First-principles data

[DFT-PBE] Si4GeC3 (space group P3m1) (remark: doubtful: it includes the strain energy of another functional's geometry): enthalpy of mixing ΔH_mix from the P63mc end members SiC and SiGe = 238.5 meV/atom